First-principles data

* NaB3O5 [Cc]: r²SCAN formation energy -2.51 eV/atom [lab value: NaB3O5 (monoclinic, P21/c): formation enthalpy -2299.1 kJ/mol (298 K)]
* intermetallic KAu2Bi [#59]: r²SCAN formation energy -0.27 eV/atom
* N3S5HO4 [#1]: r2SCAN+D4 formation energy -0.33 eV/atom
* BaCu2Te2 [I4/mmm]: GGA-PBE formation energy -0.68 eV/atom
* rubidium potassium yttrium bromide Rb2KYBr6 [#14]: r2SCAN+rVV10 formation energy -2.09 eV/atom
* Bi2Mn2CaBa2O2 [#139]: r²SCAN formation energy -1.64 eV/atom
* Bi2As2TeS5 [P-1]: r2SCAN+D4 formation energy -0.24 eV/atom
* rubidium lutetium oxide RbLuO2 [#166]: r²SCAN formation energy -2.94 eV/atom
* Li2MnTeSe [R3m]: r²SCAN formation energy -1.06 eV/atom
* RbSiF5 [#33]: PBE0 formation energy -3.29 eV/atom
* cesium bismuth telluride CsBiTe2 [#164]: r2SCAN+rVV10 formation energy -0.73 eV/atom
* RhC4N3 [#69]: r2SCAN+rVV10 formation energy 0.58 eV/atom